DFT results

Q: What does PET-OMat-S (machine-learned potential) give for V6GeAs (space group Pm-3) (remark: without LO-TO splitting)?
A: The maximum zone-center phonon frequency (no LO-TO splitting) is 262 cm⁻¹.

Task: estimate the EAM (force field) result for tetragonal TaPt (space group P4/nmm) (remark: doubtful: it relaxed to a cell whose proportions differ from the given one's by over 8%; without LO-TO splitting).
Answer: maximum zone-center phonon frequency (no LO-TO splitting) 144 cm⁻¹

Q: What does GGA-PBEsol give for TiSiCSn (space group R3m) (remark: without LO-TO splitting)?
A: The maximum zone-center phonon frequency (no LO-TO splitting) is 859 cm⁻¹.

Q: What does r²SCAN give for monoclinic Zr<sub>2</sub>TaNbO<sub>8</sub>F<sub>2</sub> (space group P2) (+1.5% (001) biaxial strain) (remark: without LO-TO splitting)?
A: The maximum zone-center phonon frequency (no LO-TO splitting) is 908 cm⁻¹.

Q: What does CHGNet 0.3.0 (machine-learned potential) give for trigonal B<sub>2</sub>Al<sub>4</sub>P<sub>5</sub>As (space group P3m1) (remark: without LO-TO splitting)?
A: The maximum zone-center phonon frequency (no LO-TO splitting) is 673 cm⁻¹.

Q: What does HSE give for tetragonal PtCu<sub>2</sub>Ga (space group P4/mmm) (remark: doubtful: differences from other cells or methods may come from unequal k-meshes, smearings or other settings; without LO-TO splitting)?
A: The maximum zone-center phonon frequency (no LO-TO splitting) is 215 cm⁻¹.

Q: What does SevenNet-0 (machine-learned potential) give for tetragonal YPtP<sub>2</sub> (space group I-4m2) (remark: without LO-TO splitting)?
A: The maximum zone-center phonon frequency (no LO-TO splitting) is 401 cm⁻¹.

Q: What does GGA-PBEsol give for tetragonal Fe<sub>2</sub>RuZn<sub>3</sub> (space group P4/mmm) (remark: without LO-TO splitting)?
A: The maximum zone-center phonon frequency (no LO-TO splitting) is 267 cm⁻¹.

Q: What does PBEsol+U+D4 give for trigonal Hg<sub>3</sub>Se<sub>2</sub>Te (space group P3m1) (remark: without LO-TO splitting)?
A: The maximum zone-center phonon frequency (no LO-TO splitting) is 176 cm⁻¹.

Task: estimate the GGA-PBEsol result for K2CaIBr3 (space group Cm) (+1% uniaxial strain along [010]) (remark: without LO-TO splitting).
Answer: maximum zone-center phonon frequency (no LO-TO splitting) 200 cm⁻¹

Task: estimate the PET-OMat-S (machine-learned potential) result for tetragonal MgHfCu<sub>2</sub> (space group P4/mmm) (remark: without LO-TO splitting).
Answer: maximum zone-center phonon frequency (no LO-TO splitting) 244 cm⁻¹

Task: estimate the PBEsol+U result for rhombohedral CaNiF<sub>6</sub> (space group R-3) (remark: without LO-TO splitting).
Answer: maximum zone-center phonon frequency (no LO-TO splitting) 625 cm⁻¹

Task: estimate the r²SCAN result for Cu2CdCl4 (space group P-42m) (on the lattice of Cu2ZnCl4) (remark: without LO-TO splitting).
Answer: maximum zone-center phonon frequency (no LO-TO splitting) 293 cm⁻¹

Task: estimate the GGA-PBEsol result for tetragonal FeCu<sub>2</sub>Ga<sub>4</sub> (space group I4/mmm) (remark: without LO-TO splitting).
Answer: maximum zone-center phonon frequency (no LO-TO splitting) 292 cm⁻¹

Task: estimate the GGA-PBEsol result for rhombohedral Ra<sub>2</sub>LaSbO<sub>6</sub> (space group R-3) (under uniaxial strain of +1.5% in the [11-20] direction, other dimensions fixed) (remark: without LO-TO splitting).
Answer: maximum zone-center phonon frequency (no LO-TO splitting) 687 cm⁻¹

Task: estimate the r²SCAN result for rhombohedral MgCaO<sub>2</sub> (space group R-3m) (same cell size and shape as MgCdO<sub>2</sub>) (remark: without LO-TO splitting).
Answer: maximum zone-center phonon frequency (no LO-TO splitting) 546 cm⁻¹